rev-vdW-DF2 run on Al(N(CH₃)₂)2F adsorbate on the (110) face of CoAl terminated by aluminum and cobalt (remark: this method missed its lab check on binding energies) finished: Gibbs adsorption energy within the harmonic approximation at 200 °C and 10 Pa = -1.03 eV, Gibbs adsorption energy within the harmonic approximation at 300 °C and 10 Pa = -0.72 eV, Gibbs adsorption energy within the harmonic approximation at 400 °C and 10 Pa = -0.41 eV
HSE06 run on oxygen vacancy (V_O) in the vicinity of the β-Ga₂O₃(2̄01)/amorphous Al₂O₃ interface, 6.0 Å into the β-Ga2O3 from interface 2, at a site bonded to 4 Ga (remark: one site in one model) finished: net magnetic moment (spin only) in charge state +2 = 0.00 Bohr magnetons, minimum gallium–gallium separation across the vacancy in the +2 charge state = 3.34 angstrom
HSE06 run on F dopant at the O site of amorphous Ga-Zn-O with cation ratio Ga:Zn = 1:2, at an O site originally bonded to Ga at 1.87 Å, Zn at 1.99 Å, Zn at 2.20 Å, Zn at 2.21 Å, Fermi level at the conduction band minimum, against ½F2 and ½O2 (remark: a learned potential made the glass; not checked against measurements; one site in one model) finished: charged-state formation energy (q = +1) = -0.38 eV, charged-state formation energy (q = -1) = -0.36 eV
optB88-vdW//rev-vdW-DF2 run on reaction Rh(C2H4)2(acac)(g) + 43/2 O3(g) → Rh(s) + 7 CO2(g) + 2 CO(g) + 43/2 O2(g) + 15/2 H2O(g), acac: acetylacetonate (remark: this method missed its lab check, putting depositions too far uphill) finished: ΔE_elec of reaction = -72.07 eV, ΔrG at 200 °C, pi = 1 bar for every gas = -82.66 eV, ΔrG at 300 °C, pi = 1 bar for every gas = -84.90 eV, ΔrG at 400 °C, pi = 1 bar for every gas = -87.09 eV
r2SCAN+rVV10 run on a parallel bilayer of H-MoTe2 sliding from AbA BcB to AbA CaC stacking, sites lettered from the bottom, anions in capitals (remark: not checked against measurements) finished: change in the electrostatic potential discontinuity, top-side minus bottom-side vacuum = 103.3 mV, switchable P_2D (half the absolute change in vertical dipole per area) = 0.457 pC/m, layer-layer binding energy = 21.04 meV/Å^2, sliding barrier ΔE = 18.40 meV per unit cell, interlayer sliding barrier per unit area = 1.699 meV/Å^2, peak interlayer shear stress τ_max = 421 MPa
r²SCAN run on In-Ga-Zn oxide (amorphous, 1:1:2 metal atomic ratio), In atom (bonded to 6 O; 3.65 Å from the defect) at an O vacancy (charge +2; the missing O was bonded to 1 In and 3 Zn; nearest metals In at 2.1 Å, Zn at 2.3 Å, Zn at 2.5 Å, Zn at 2.8 Å and Ga at 3.4 Å) (remark: not checked against measurements; a learned potential made the glass; without the cell's charged background, about 0.2 eV higher per unit of positive charge; with the core hole its sign may differ) finished: ΔEB(In 1s, initial state) with respect to the pristine-film In average = 0.27 eV, initial-state In 1s core-level shift (CLS) from the same atom's binding energy in the pristine structure = 0.24 eV
PBE0-D3(BJ) run on gaseous SiCl3(NHiPr) finished: shortest Si-Cl distance, centre to ligand = 2.033 angstrom, r_max(Si–Cl), central atom to ligand = 2.044 angstrom, interatomic distance between the central silicon atom and the nitrogen atom of the ligand = 1.673 angstrom, IAO net atomic charge on the central silicon atom = 1.24 e, central-atom Si charge from Bader charge analysis = 3.02 e
r2SCAN-D4/SMD//B3LYP-D4 run on the aqueous cleavage of the Si-O bond of Si(OH)3-OSi(OH)3 (a cluster model of SiO2) by H2SO4, 3 further explicit waters, etchant at 1 mol/L, its parts already together, associative path (remark: this method missed its lab check) finished: complexation free energy at 25 °C (reactant complex minus separated reactants) = 3.0 kJ/mol, G(TS1) − G(separated reactants) for Si–O bond formation with H transfer at 25 °C = 53.8 kJ/mol, free energy of intermediate 1 (adduct) at 25 °C with respect to the separated reactants = 48.5 kJ/mol, Gibbs free energy of the second transition state (H transfer) relative to the separated reactants at 25 °C = 55.0 kJ/mol, second-intermediate free energy referenced to the free reactants (adduct, 25 °C) = 53.9 kJ/mol, ΔG of the product complex vs. separated reactants (25 °C) = 25.0 kJ/mol
DD-PBE0 on HSE06 geometries run on monoclinic HfO₂, ruthenium interstitial (Ruᵢ), charge -1, spin 1/2, about C1 symmetry, nucleus: Ru with 4 O at 2.04 to 2.28 Å and 5 Hf at 2.59 to 2.76 Å, part of the defect and with the most spin (remark: not checked against measurements; this charge is never the stable one) finished: ¹⁰¹Ru nuclear quadrupole coupling constant e²qQ/h = 206 MHz
r2SCAN-D4//ωB97X-D3(BJ) run on gaseous WCl3Br2⁻, triplet, anion of: dibromotrichlorotungsten (remark: the singlet is spin-contaminated, so the true gap is probably about twice this) finished: Eel(S = 0) − Eel(S = 1) = 0.40 eV
r2SCAN+rVV10 run on clean (111) surface of copper, reaction benzaldehyde → C7H5O* + H* (by C-H scission), 0.88 nm² cell (remark: this method missed its lab check on barriers) finished: energy barrier with respect to the adsorbed state = 1.07 eV, saddle-point energy relative to the isolated reactants = -0.02 eV
DD-r2SCAN run on monoclinic Ga₂O₃, niobium-on-gallium substitution (Nb(Ga)), in its lowest form at each charge (remark: not checked against measurements) finished: lowest eigenvalue of the elastic dipole tensor in charge state +2, with the Fermi level at the VBM (positive for lattice expansion) = 5.2 eV, intermediate principal value of the elastic dipole tensor (positive = expansive) for charge state +2, Fermi level at the VBM = 8.1 eV, maximum principal elastic dipole, charge +2, EF − E_VBM = 0 (positive for expansion) = 9.9 eV